the reaction Ti(NH3)Br4* → Ti(NH3)Br3* + Br* on N/Ti-terminated TiN(100)
functional: rev-vdW-DF2
TS Ti···Br distance (bond cleavage): 3.84 Å
rigid-slab imaginary frequency at the first-order saddle point, given as a positive number: 40 1/cm
net Bader charge on the adsorbate in the activated complex: -0.86 e
zero-point vibrational energy correction to the forward reaction barrier: -0.01 eV

reaction TiBr4* + Si* → TiBr3* + SiBr* on Si-terminated C54-TiSi2(111) precovered with 8.8 Si per nm², A = 1.36 nm²
functional: rev-vdW-DF2
TS Ti···Br distance (bond cleavage): 2.66 Å
Br···Si distance in the TS geometry (bond making): 2.79 Å
rigid-slab imaginary frequency at the first-order saddle point, given as a positive number: 61 1/cm
net Bader charge on the adsorbate in the activated complex: -0.24 e
zero-point vibrational energy correction to the forward reaction barrier: -0.01 eV